Simulation summary

Crystal, Space group, System, Theory, Result, measured
TaCr4Al3, P4/mmm, -, WC, magnetic moment 1.09 μB/atom, -
NaCl-type NpP, -, -, PBEsol+SOC, D(E) averaged from about 0.2 eV below to about 0.2 eV above EF 2.661 states/eV per atom; largest local magnetic moment (spin contribution) 2.854 μ_B; max. abs. orbital moment on a single atom 3.375 μ_B, "ordered moment = 2.3 μB (NaCl type, for Np, larger of two moments in 3+3- structure)"
orthorhombic CuSnZn2O4, #25, -, MACE-MPA-0 (machine-learned potential), ΔEf -1.18 eV per atom, -
rhombohedral Ba3NiO4, #167, +0.5% equibiaxial strain in (0001), HLE16, largest local magnetic moment (spin contribution) 1.239 μ_B, -
WMoIr2Co4, Amm2, -1% biaxial strain in the (001) plane, r²SCAN, magnetic moment 0.40 μB/atom, -
Nb3AlN, Cmcm, -, HSEsol, average volume per atom 14.2 A^3/atom, -
orthorhombic Ag2CuSbSe4, #25, -, GGA-PBEsol, average volume per atom 25.0 A^3/atom, -
tetragonal NbMo2CrN2, #99, +2% equibiaxial strain in (001), r2SCAN-L, magnetic moment 0.33 μB/atom, -